First-principles data

| compound | space group | case | theory | work function Φ [eV] |
|---|---|---|---|---|
| Lu3Mn4Ge4 | Immm | (015) surface | r²SCAN | 3.83 |